DFT (r2SCAN) gives SrSbBiO6 (space group P312) (remark: without LO-TO splitting) a highest zone-center phonon frequency of 643 cm⁻¹.
GAM gives the lead zinc telluride PbZn2Te3 (space group Imm2) (remark: doubtful: the cell is unstable against strain in DFT) a shear modulus (Hill average) of 4.92 GPa, a Young's modulus (Hill average) of 13.93 GPa, a Poisson's ratio (Hill average) of 0.416, a longitudinal speed of sound in a polycrystal of 2.527 km/s, a transverse speed of sound in a polycrystal of 0.959 km/s and an elastic Debye temperature of 96.93 K.